Calculated properties

formula	symmetry	method	G-modulus [GPa]	modulus of elasticity in tension [GPa]
MoNi9Zn2	P4/mmm	r²SCAN	99	257
Ti3AsN	Cmcm, No. 63	PBEsol	107	269